DFT results

r2SCAN gives Si (No. 206) (under uniaxial strain of -1.5% in the [001] direction) an E(ε) − E(0) of 2.431 meV/atom and a uniaxial stress (tension positive) of -2.828 GPa.
r2SCAN+D3(BJ) predicts that Ag3SF (R3) has an electron effective mass of 0.29 m₀.